{"compound": "InGa3BAs5", "space_group": "R3m, no. 160", "method": "GFN1-xTB (tight binding)", "mean atomic volume [Å³/atom]": 22.0}
{"compound": "CsTiSe2", "space_group": "C2/c, no. 15", "method": "LAK", "calculated electronic band gap [eV]": 1.12}
{"compound": "Ni2TeSe6", "space_group": "P-31m, no. 162", "method": "GGA-PBEsol", "mean atomic volume [Å³/atom]": 19.7}
{"compound": "HfWO5", "space_group": "Cm", "system": "on the lattice of TiWO5", "method": "HSE", "calculated electronic band gap [eV]": 1.88}
{"compound": "MnMoP2", "space_group": "P63/mmc, no. 194", "method": "HSE", "remark": "doubtful", "bulk modulus B [GPa]": 128}
{"compound": "ordered Cd0.5Hg0.5Se0.5Te0.5", "space_group": "Pmm2, no. 25", "system": "biaxially strained by +2% in the (010) plane", "method": "r²SCAN", "lattice parameter along the a axis [Å]": 4.605, "b lattice parameter [Å]": 4.437, "lattice constant c [Å]": 6.457, "D_calc [g/cm^3]": 6.540, "mean nearest-neighbor separation [Å]": 2.740, "shortest Hg–neighbor distance in the first coordination shell [Å]": 2.746}
{"compound": "Ir12FeCo2", "space_group": "I4/m, no. 87", "method": "GGA-PBEsol", "mean density of states in a window of roughly ±0.4 eV centred on E_F [states/eV per atom]": 1.101, "spin polarization near E_F [%]": 0.79, "maximum local spin moment [Bohr magnetons]": 2.319}
{"compound": "Au2SnBi", "space_group": "P-6m2", "system": "P-6m2 order with 100% unlike pairs", "method": "BEEF-vdW", "mean atomic volume [Å³/atom]": 26.3}
{"compound": "FePt2Pd6", "space_group": "C2/m, no. 12", "system": "shear strain of +3% between the [001] and [010] directions", "method": "HSE", "calculated electronic band gap [eV]": 0.00}
{"compound": "Ni2AgAl5", "space_group": "P2, no. 3", "method": "EAM (force field)", "lowest zone-center optical phonon frequency (negative if imaginary) [cm-1]": 93.05}
{"compound": "AuGa", "space_group": "Pnma, no. 62", "method": "HSE", "remark": "doubtful: it relaxed to a cell whose proportions differ from the given one's by over 8%", "calculated electronic band gap [eV]": 0.00, "experiment": "band gap 0 eV (B31, a metal, no gap)"}
{"compound": "Cr2N", "space_group": "P42/mnm", "method": "r²SCAN", "E_f [eV atom⁻¹]": -0.18, "experiment": "Cr2N (P-31m): formation enthalpy -30 kcal/mol (298.15 K)"}
{"compound": "CaPt2ZnGa", "space_group": "P4/nmm", "method": "r2SCAN+D3(BJ)", "mean density of states in a window of roughly ±0.2 eV centred on E_F [states/eV per atom]": 0.347}
{"compound": "ordered Cd0.5Hg0.5Se", "space_group": "I-42d, no. 122", "method": "GGA-PBEsol", "mean atomic volume [Å³/atom]": 28.6}
{"compound": "CaAl2Te4", "space_group": "I422, no. 97", "system": "biaxially strained by +3% in the (110) plane", "method": "CAM-B3LYP", "calculated minimum direct band gap [eV]": 4.843}
{"compound": "VZrS2Se2", "space_group": "C2/m", "method": "PBEsol+DMFT", "long-time d-shell moment in the paramagnet (maximum over sites) [Bohr magnetons]": 0.969, "largest instantaneous d-shell moment m_inst [Bohr magnetons]": 1.964, "quasiparticle mass renormalization": 1.786}